Computed values

- orthorhombic AlB₇P₈ (#42): MACE-MPA-0+D3(BJ) (machine-learned potential) (remark: without LO-TO splitting) top optical phonon 889 cm-1
- monoclinic Y₃Sc₄N₇ (#12): PET-OMat-S (machine-learned potential) shear modulus (Hill average) 129.5 GPa, Young's modulus (Hill average) 309.5 GPa, Poisson's ratio (Hill average) 0.195, longitudinal speed of sound in a polycrystal 8.274 km/s, transverse speed of sound in a polycrystal 5.094 km/s, elastic Debye temperature 712.7 K
- monoclinic Sb₄OSe₄Te (#8): GGA-PBE (remark: doubtful: it includes the strain energy of another functional's geometry) energy of formation -0.30 eV/atom
- hexagonal copper indium oxide (#194), constrained to the CuGaO₂ lattice: HSE03 calculated smallest direct gap 3.170 eV
- YScNb2O8 (P2), +0.75% biaxial strain in the (001) plane: GGA-PBEsol (remark: doubtful) hole mass (harmonic mean over directions) 3.040 m_e
- tetragonal ordered SnS₀.₅Se₀.₅ (#123): revPBE energy relative to the R-3m order 8.899 meV/atom
- orthorhombic ordered Sc₀.₅Ga₀.₂₅Al₀.₂₅N (#44): AM05 calculated smallest direct gap 0.671 eV
- monoclinic CuCd₃O₄ (#12): GGA-PBE density of states within about 0.2 eV of the Fermi level 0.249 states/eV per atom, spin polarisation near the Fermi level -88.32 %, largest spin moment on one atom 0.565 μB
- monoclinic TiHf₂GeO₈ (#8), biaxial ε_∥ = +1%, (001) plane: r²SCAN longest distance from O to its first shell of neighbours 2.239 Å, strain normal to the (001) plane -0.728 %
- rhombohedral TiSiC₂ (#160): GGA-PBE energy of formation -0.12 eV/atom
- tetragonal AuNaSe (#129): GGA-PBEsol density 7.908 g/cm³, mean distance to the nearest neighbour 2.856 Å, lattice constant a 4.154 Å, lattice constant c 7.275 Å, mean distance from the Au site to its 12 nearest neighbours 2.969 Å
- rhombohedral VTi₂Zr₂N₅ (#166), biaxial ε_∥ = +0.8%, (0001) plane: GGA-PBE volume 10.6 Å³/atom
- trigonal ordered Hg₀.₅Zn₀.₅S₀.₈₇₅Se₀.₁₂₅ (#156), uniaxial strain ∥ [0001]: -4.5%: r2SCAN+D4 (remark: doubtful: it includes the strain energy of another functional's geometry) energy relative to the unstrained cell 8.284 meV/atom
- trigonal Sn₆C₅Ge (#156): rev-vdW-DF2 (remark: doubtful) density of states within about 0.4 eV of the Fermi level 0.196 states/eV per atom
- willemite-II silicon nitride, at p = 3 GPa: PBE0@PBE calculated band gap 6.26 eV; vs experiment: Si3N4 (amorphous) at ambient pressure: band gap = 5.0 eV (298 K)
- hexagonal VTaN₂ (#187): GGA-PBE volume 9.9 Å³/atom